1. zinc-blende gallium arsenide, N-on-As substitution next to a Ga antisite on the As site (N_As–Ga_As), charge state -2, Cs symmetry: DFT-r2SCAN ⟨d(N–Ga)⟩ (defect N, 3 neighbors, 64-site cell, 1 k-point) 2.062 Å, total magnetic moment (spin contribution) 0 μB